Compound	Space group	System	Theory	Remark	Substitution energy E_sub [eV]
Cd8S5SeTe2	Pmm2	Hg substituting for Cd (site 1 of 6), 1 in 16	vdW-DF2	doubtful: it includes the strain energy of another functional's geometry	1.27